- trigonal AuPdV2S4 (P-3m1), point defect In_V, substitution level 1/8: PBEsol density of states within about 0.4 eV of the Fermi level 0.425 states/eV per atom, spin polarisation near the Fermi level -0.65 %, net spin moment of the cell 2.452 μB, largest spin moment on one atom 0.616 μB
- tetragonal In8Au (I4/mmm): PBEsol lattice constant a 9.823 Å, lattice constant c 4.494 Å, density 8.544 g/cm³, mean distance to the nearest neighbour 3.152 Å, shortest distance between two atoms 3.116 Å
- Co5Ag3 (P1): HSE12s (remark: doubtful: the cells may be in different spin or electronic states, so their differences needn't come from the stated change) density of states within about 0.4 eV of the Fermi level 0.214 states/eV per atom, spin polarisation near the Fermi level -5.93 %, largest spin moment on one atom 2.371 μB
- tetragonal Ir2MnV (P4/mmm), neutral point defect Va_Mn, periodic cell with 32 atoms: r2SCAN (remark: doubtful) mean outward shift of the defect site's first shell of neighbours -0.067 Å, largest shift of a host atom 0.139 Å
- L12 CrPt3 (Pm-3m), Zr substituting for Pt, 1 in 24: r2SCAN lattice constant a 3.916 Å, mean distance from the doped site to its 12 nearest neighbours 2.788 Å, change in volume per atom 1.714 %
- monoclinic CuScCaSe3 (P2_1/m), (010) face, 7.7-Å-thick slab: PBEsol surface energy 0.77 J/m2
- tetragonal BaLi2SiTe4 (I-42m): PET-MAD-S 1.6 (machine-learned potential) shear modulus (Hill average) 15.16 GPa, Young's modulus (Hill average) 38.57 GPa, elastic constant C11 52.31 GPa, elastic constant C12 22.60 GPa, elastic constant C13 18.75 GPa, elastic constant C33 35.02 GPa
- orthorhombic dicalcium aluminate (Ima2), point defect Ta_Ca, substitution level 1/8: DD-RSH-CAM calculated gap between filled and empty levels 3.606 eV, net spin moment of the cell 1 μB, largest spin moment on one atom 0.746 μB